Simulation summary

B3N2P (space group Imm2, orthorhombic), +3% shear deformation between [001] and [100]; PBE; mean nearest-neighbor separation 1.645 Å; smallest first-neighbour distance of boron 1.599 Å; longest B–X distance (X = first-shell neighbor) 1.702 Å
In2BAs3 (space group P3m1, trigonal); PBE; mean nearest-neighbor separation 2.389 Å; a-axis lattice constant 4.068 Å; lattice constant c 10.17 Å; mean bond length between the In site and its 4 nearest neighbours 2.607 Å